A Cl atom (in C2H6ClSi; bonded to Si, and to Hf of the surface) of reacted SiMe2Cl2 (split into C2H6ClSi (on Hf and O) and Cl (on Hf)) on hydroxylated (-111) surface of monoclinic HfO2 with 2.3 terminal and 2.3 bridging OH groups per nm² (adsorbate coverage of 0.76 per nm²) was studied in r²SCAN ΔSCF on r²SCAN+rVV10 geometries (remark: its lab check passed, but had no case like this; other products may be lower), where its core-level Cl 2p3/2 binding energy (from the vacuum level of the adsorbate-free surface, calibrated to one measured line) equals 204.80 eV. Within r²SCAN ΔSCF on r²SCAN+rVV10 geometries, a Cl atom (bonded to Si of the surface; one of 2 alike) of reacted MoCl5 (split into Cl3Mo (on Si) and 2 × Cl (on Si)) on bare Si(100) p(2×2) surface with tilted dimers (adsorbate coverage of 0.85 per nm²) (remark: its lab check passed, but had no case like this; other products may be lower) is found to have a core-level Cl 2p3/2 binding energy (from the vacuum level of the adsorbate-free surface, calibrated to one measured line) of 204.04 eV. A Cl atom (bonded to Ir of the surface) of reacted WOCl4 (split into Cl3OW (on Ir and O) and Cl (on Ir)) on 0.25 ML O(fcc)/Ir(111)-(2×2) (adsorbate coverage of 0.98 per nm²) was studied in PBEsol ΔSCF on r²SCAN+rVV10 geometries (remark: its lab check passed, but had no case like this; other products may be lower), where its core-level Cl 2p3/2 binding energy (from the Fermi level, calibrated to one measured line) equals 197.04 eV. A Cl atom (bonded to 2 Zn of the surface) of reacted BCl3 (split into BCl2 (on O and Zn) and Cl (on Zn)) on clean wurtzite ZnO(10-10) (adsorbate coverage of 0.75 per nm²) was studied in PBEsol ΔSCF on r²SCAN+rVV10 geometries (remark: its lab check passed, but had no case like this; other products may be lower), where its core-level Cl 2p3/2 binding energy (from the vacuum level of the adsorbate-free surface, calibrated to one measured line) equals 203.80 eV. A Cl atom (bonded to Si, and to Al of the surface) of intact adsorbed SiMe3Cl on F-covered AlN(0001) (3 F per 4 topmost Al) (adsorbate coverage of 1.00 per nm²) was studied in r²SCAN ΔSCF on r²SCAN+rVV10 geometries (remark: its lab check passed, but had no case like this; the slab has an unscreened polarization field; the slab's own field lowers the top's lines by roughly 0.55 eV against the substrate's; at best metastable, as a reacted form is lower; a bond of the surface opens), where its core-level Cl 2p3/2 binding energy (from the vacuum level of the adsorbate-free surface, calibrated to one measured line) equals 206.65 eV. Within r²SCAN ΔSCF on r²SCAN+rVV10 geometries, a Cl atom (bonded to Zr of the surface; accepting an H bond from O) of reacted HfCp2Cl2 (split into C10H10ClHf (on O) and Cl (on Zr)) on hydroxylated (-111) surface of monoclinic ZrO2 with 4.5 bridging OH groups per nm² (adsorbate coverage of 0.75 per nm²) (remark: its lab check passed, but had no case like this; other products may be lower) is found to have a core-level Cl 2p3/2 binding energy (from the vacuum level of the adsorbate-free surface, calibrated to one measured line) of 202.59 eV. Within HSE06 ΔSCF on r²SCAN+rVV10 geometries, a Cl atom (bonded to Si of the surface; one of 2 alike) of reacted Si2Cl6 (split into Cl4Si2 (on N and Si) and 2 × Cl (on Si)) on bare β-Si3N4(0001) (coverage 0.67 per nm²) (remark: its lab check passed, but had no case like this; the surface is metastable, as it has a lower form; other products may be lower) is found to have a core-level Cl 2p3/2 binding energy (from the vacuum level of the adsorbate-free surface, calibrated to one measured line) of 204.79 eV.